1. interstitial F near the interface of SiO2 on Si(001) (model 2), 1.3 Å into the Si from interface 1, bonded to 2 Si at charge +1, bonded to 1 Si at charge -1: HISS (remark: one site in one model; a metastable level in HSE06; includes a wider rearrangement of the stack; the defect moves or rebonds away from this site; the same calculation in HSE06 missed its lab check) E(+1/0) − E$_{V}$, with E$_{V}$ of Si 0.84 eV
2. an O vacancy near the interface of HfSiO4 on Si(001), 2.9 Å into the amorphous HfSiO4 from interface 2, the lower (001) face of Si against HfSiO4, at a site bonded to 3 Hf: HSE06 (remark: one site in one model; one charge is only metastable; includes a wider rearrangement of the stack; the carrier is trapped on other atoms nearby; not converged with the cell's size; this method missed its lab check) E(+1/0) − E$_{V}$, with E$_{V}$ of Si -0.15 eV, (+1/0) charge transition level below the CBM of Si 1.28 eV, trap energy E$_{T}$ − E$_{V}$ for the +1/0 transition, with respect to the a-HfSiO$_{4}$ valence band 3.11 eV, E$_{C}$ − E$_{t}$ (+1/0, a-HfSiO$_{4}$) 2.79 eV